Computed values

compound, space group, method, remark, electron effective mass m* [m_e]
Rb2AcYS4, P2/m, r2SCAN, doubtful, 0.59
CdZn4Te5, P3m1, AM05, -, 0.08
InFeBr6, P-1, r2SCAN+rVV10, -, 1.80
NaYSSe, R3m, r2SCAN, -, 0.54
Sc2BiSbO8, Cmmm, r2SCAN, -, 0.31
Rb2TeBr3Cl3, Cm, r2SCAN, doubtful, 0.54
Sr2PtO4, Cmmm, PBEsol, -, 1.61
Li2SrSe2, P-3m1, PBEsol, -, 0.62
SrSc2O4, Ama2, r2SCAN+rVV10, -, 0.56
LiNbO3-type MgTiO3, -, PBEsol, -, 1.81
Au3TaSe4, P-43m, HSE06, -, 0.24
Sn3PtS4Se2Te2, P1, r2SCAN+D3(BJ), -, 0.43
KRbLaYS4, P2/m, HSE06, doubtful, 0.58
Li6OTe2, P-3m1, mBJ, -, 0.89
BaPb2SrO4, Cmmm, mBJ, doubtful, 0.25
K2SnCl2I4, C2/m, r2SCAN, -, 0.46
Li2TiTeO6, Fm-3m, PBEsol, -, 0.44
Pb2MgSSe2, Imm2, PBEsol, -, 0.20
Zn3CdO2SeS, P1, mTASK, -, 0.19
InAl3O6, Cm, LDA, -, 0.36
In5P4As, I-4, r2SCAN, -, 0.06
TaNbO2I4, Cm, rVV10, doubtful, 0.91
BeIn2SiN4, I-42m, LMBJ, -, 0.27
GaAsSiSe, P3m1, HLE16, doubtful, 0.17
BaPdO3, P6_3mc, PBEsol, -, 1.50
MgSbS2Cl, C2/m, mBEEF, doubtful, 0.48
SrLiBi, P6_3/mmc, optB88-vdW, -, 0.31
Lu2TaNbO8, I-4, r2SCAN, -, 2.91
AuBiO2, C2/m, r2SCAN, -, 0.33
Rb2ZrClI5, I4mm, r2SCAN, doubtful, 1.24
Ba2SrMgS4, P2/m, r2SCAN+SOC, -, 0.46
Cd2HgZnTe4, R3m, PBEsol, doubtful: the gap is so narrow that the bands may be inverted, 0.03